At the scalar-relativistic CCSD(T) level, the Ge + W system (two neutral atoms in free space) (lowest electronic state found, relative to the separated-atom limit) (remark: not checked against measurements; lacks spin-orbit coupling, which matters here) shows a two-body interaction energy at 1 Å separation of 177.6 eV, a two-body interaction energy at 1.1 Å separation of 112.3 eV, a two-body interaction energy at 1.2 Å separation of 71.58 eV, a two-body interaction energy at 1.4 Å separation of 28.53 eV, a two-body interaction energy at 1.5 Å separation of 17.31 eV and a two-body interaction energy at 1.6 Å separation of 9.962 eV.
According to HSE06+D3(BJ), an O dangling bond (back-bonded to two Al atoms) with added H near the amorphous Al$_2$O$_3$/monolayer MoS$_2$ interface (z = 1.8 Å into amorphous Al$_2$O$_3$, with z = 0 at interface 1) (remark: one site in one model; a lower structure may be missing; not checked against measurements) has a passivation reaction energy (negative if exothermic) exchanging atoms with H2 molecules (Fermi level at mid-gap of monolayer MoS2) of -2.13 eV.
At the r2SCAN+rVV10 level, the reaction O-H* + SiH3(NSi2H6) → O-SiH2(NSi2H6)* + H2 (first ligand exchange) on amorphous SiO$_2$ surface bearing 4.1 OH groups per nm² (surface cell area 1.45 nm²) (remark: one patch of a glass that a learned potential made) shows a r(Si-O), bond formed, in the product geometry of 1.66 Å and a r(H-O), bond formed, in the product geometry of 0.97 Å.
According to r2SCAN+rVV10, the etch step (*O)(*Si)(*SiF)SiF + HF(g) → (*O)(*SiF)SiF2 + *SiH (HF breaking the Si-Si back bond; O inserted in one of its back bonds) on (2×1)-reconstructed Si(100) surface with each dimer atom capped by a single F (1.18 nm² supercell) (remark: its k-points omit Γ, so the gap may be too wide) has a position of the slab's highest filled level prior to reaction, with the vacuum level set to zero of -6.86 eV and a vacuum-aligned LUMO level of the starting slab of -5.20 eV.